Computed values

## orthorhombic LaIr3Si2 (Imma)
GGA-PBE results
crystallographic density Dx: 12.65 g cm⁻³
energy above the convex hull of competing phases: -53 meV atom⁻¹
cohesive energy (E_coh): 6.84 eV per atom
DOS at the Fermi level: 0.22 per eV per atom

## rhombohedral Al3CrO6 (R32)
r2SCAN+U results
crystallographic density Dx: 4.32 g cm⁻³
energy above the convex hull of competing phases: 8 meV atom⁻¹

## tetragonal BaPd2Sb2 (P4/mmm)
r2SCAN+rVV10 results
crystallographic density Dx: 7.77 g cm⁻³
energy above the convex hull of competing phases: 103 meV atom⁻¹
cohesive energy (E_coh): 4.11 eV per atom
DOS at the Fermi level: 0.33 per eV per atom

## tetragonal Na2C2 (I4/mmm)
r²SCAN results
crystallographic density Dx: 1.53 g cm⁻³
measured: Na2C2 (tetragonal, I41/acd): density 1.575 g/cm³

## Ni2PtGe (I4/mcm)
r²SCAN results
crystallographic density Dx: 12.73 g cm⁻³
energy above the convex hull of competing phases: 9 meV atom⁻¹
cohesive energy (E_coh): 5.00 eV per atom
DOS at the Fermi level: 0.36 per eV per atom

## tetragonal CuO (P42/m)
r²SCAN results
crystallographic density Dx: 6.61 g cm⁻³
DOS at the Fermi level: 0.084 per eV per atom
measured: CuO (monoclinic, C2/c): density 6.4 g/cm³ (298 K)

## dyscrasite (Ag3Sb) (Pmm2)
r²SCAN results
crystallographic density Dx: 9.38 g cm⁻³
energy above the convex hull of competing phases: 115 meV atom⁻¹
cohesive energy (E_coh): 2.67 eV per atom
DOS at the Fermi level: 0.28 per eV per atom
measured: density 9.72 g/cm³ (dyscrasite, calculated from X-ray cell)

## Ca2HgO3 (R-3m)
r²SCAN results
crystallographic density Dx: 5.74 g cm⁻³
energy above the convex hull of competing phases: 11 meV atom⁻¹
cohesive energy (E_coh): 4.53 eV per atom

## tetragonal OsAl3 (P42/mnm)
GGA-PBE results
crystallographic density Dx: 6.29 g cm⁻³
energy above the convex hull of competing phases: 48 meV atom⁻¹
cohesive energy (E_coh): 5.08 eV per atom

## monoclinic Sr2BiScO6 (P21/c)
GGA-PBE results
crystallographic density Dx: 6.14 g cm⁻³
energy above the convex hull of competing phases: -48 meV atom⁻¹
cohesive energy (E_coh): 5.28 eV per atom

## hexagonal Sc2Rh3Ge (P63/mmc)
r²SCAN results
crystallographic density Dx: 8.09 g cm⁻³
energy above the convex hull of competing phases: 66 meV atom⁻¹
cohesive energy (E_coh): 5.62 eV per atom
DOS at the Fermi level: 0.59 per eV per atom

## cubic ZnIn2S4
r2SCAN+rVV10 results
crystallographic density Dx: 4.72 g cm⁻³
energy above the convex hull of competing phases: -9 meV atom⁻¹
cohesive energy (E_coh): 3.59 eV per atom
measured: density 4.74 g/cm³ (spinel, prepared at 40 kbar and 670 K, quenched)

## K2NiF5 (Immm)
r2SCAN+U results
crystallographic density Dx: 2.62 g cm⁻³
energy above the convex hull of competing phases: 52 meV atom⁻¹

## Zr2Ir2Sn (Immm)
r²SCAN results
crystallographic density Dx: 11.88 g cm⁻³
energy above the convex hull of competing phases: 134 meV atom⁻¹
cohesive energy (E_coh): 6.53 eV per atom
DOS at the Fermi level: 0.85 per eV per atom

## tetragonal Pd2CuAuBe (P4/nmm)
r²SCAN results
crystallographic density Dx: 12.11 g cm⁻³
cohesive energy (E_coh): 4.19 eV per atom
DOS at the Fermi level: 0.26 per eV per atom

## half-Heusler LiAlSi
GGA-PBE results
crystallographic density Dx: 1.95 g cm⁻³
energy above the convex hull of competing phases: 138 meV atom⁻¹
cohesive energy (E_coh): 3.28 eV per atom

## orthorhombic K2MgFeF6 (Immm)
r2SCAN+U results
crystallographic density Dx: 3.40 g cm⁻³
energy above the convex hull of competing phases: 3 meV atom⁻¹

## CePdIn (P-62m)
GGA-PBE results
crystallographic density Dx: 8.59 g cm⁻³
energy above the convex hull of competing phases: -53 meV atom⁻¹
cohesive energy (E_coh): 4.19 eV per atom
DOS at the Fermi level: 1.90 per eV per atom
measured: density 8.605 g/cm³ (Fe2P type)

## rhombohedral NaNiS2 (R3m)
r²SCAN results
crystallographic density Dx: 3.57 g cm⁻³
energy above the convex hull of competing phases: 49 meV atom⁻¹
cohesive energy (E_coh): 3.63 eV per atom
DOS at the Fermi level: 0.41 per eV per atom

## CuNbO3 (C2/m)
r²SCAN results
crystallographic density Dx: 4.93 g cm⁻³
cohesive energy (E_coh): 5.91 eV per atom

## Ca3Mn4N7 (P1)
r²SCAN results
crystallographic density Dx: 4.67 g cm⁻³
energy above the convex hull of competing phases: 125 meV atom⁻¹
cohesive energy (E_coh): 4.48 eV per atom

## monoclinic Ba3Y2Cu2PtO10 (C2/m)
r²SCAN results
crystallographic density Dx: 6.88 g cm⁻³
energy above the convex hull of competing phases: -12 meV atom⁻¹
cohesive energy (E_coh): 5.54 eV per atom

## tetragonal ThMnCoAs2 (I4/mmm)
r²SCAN results
crystallographic density Dx: 9.25 g cm⁻³
energy above the convex hull of competing phases: 140 meV atom⁻¹
cohesive energy (E_coh): 4.66 eV per atom
DOS at the Fermi level: 0.32 per eV per atom

## trigonal Li2Ba2Ir2O9 (P-3m1)
r²SCAN results
crystallographic density Dx: 6.74 g cm⁻³
cohesive energy (E_coh): 4.83 eV per atom